- K3Yb(SO4)3 (Cc): DFT-r2SCAN net moment 0.05 μB/atom
- CoRh4Zn2Sn (#123): DFT-r2SCAN site moments (Co) 2.36 μB, site moments (Rh) 0.29 μB
- Ni9InAl2 (#123): DFT-r2SCAN permittivity at 633 nm (ε1) -13, permittivity at 633 nm (ε2) 23
- CdBrCl (#160): r2SCAN+rVV10 volume 26.7 Å³/atom